an individual Ir ad-atom on Ir(111) whose topmost layer has one in four atoms replaced by Ti was studied in r2SCAN+rVV10 (remark: the added element's arrangement is assumed), where its distance to the nearest Ti atom (at its lowest site) equals 2.34 Å, its height above the clean surface's outermost atom (at its lowest site) equals 1.75 Å, its Bader charge (at its lowest site) equals -0.38 e and its magnitude of its Hirshfeld spin moment (at its lowest site) equals 0.35 μB.